{"formula": "β-Ga₂O₃", "sg": "No. 12", "case": "defect pair of Ga-site Li and Ga-site Ti, charge +1, spin 1, on the Ga site with 4 O at a mean 1.84 Å and the Ga site with 6 O at a mean 2.00 Å, about C1 symmetry, nucleus: Ga with 4 O at 1.82 to 1.89 Å, 4.73 Å from the atom with the most spin", "xc": "r2SCAN on HSE06 geometries", "quadrupole coupling eQVzz/h of ⁶⁹Ga [MHz]": 19.1, "net spin on the atom (in its Voronoi cell) [electrons]": -0.007}
{"formula": "alpha-GaN", "case": "Ga-site Hg, charge 0, spin 1/2, about Cs symmetry, nucleus: Ga with 4 N at 1.94 to 1.95 Å, 1.95 Å from the atom with the most spin", "xc": "DD-PBE0 on HSE06 geometries", "quadrupole coupling eQVzz/h of ⁶⁹Ga [MHz]": 12.8, "net spin on the atom (in its Voronoi cell) [electrons]": -0.003}
{"formula": "alpha-Al₂O₃", "case": "defect pair of Al-site Ga and the O vacancy, charge +1, spin 1/2, about C1 symmetry, nucleus: Ga with 5 O at 1.90 to 2.06 Å, part of the defect and with the most spin", "xc": "DFT-HSE06", "remark": "this charge is never the stable one", "quadrupole coupling eQVzz/h of ⁶⁹Ga [MHz]": 20.3, "field-gradient asymmetry η": 0.49, "net spin on the atom (in its Voronoi cell) [electrons]": 0.324, "net s spin on the atom (in its PAW sphere) [electrons]": 0.067, "net p spin on the atom (in its PAW sphere) [electrons]": 0.080, "net d spin on the atom (in its PAW sphere) [electrons]": 0.017}
{"formula": "B1 MgO", "case": "defect pair of Mg-site Ga and Mg-site Na, charge -1, spin 1/2, about C2v symmetry, nucleus: Ga with 6 O at 2.08 to 2.29 Å, part of the defect and with the most spin", "xc": "DD-PBE0 on HSE06 geometries", "remark": "this charge is never the stable one; the sign means little, as η is near 1", "quadrupole coupling eQVzz/h of ⁶⁹Ga [MHz]": 4.78}